{"compound": "K2PdS2", "space_group": "#55", "method": "PBEsol", "E_f [eV per atom]": -0.9}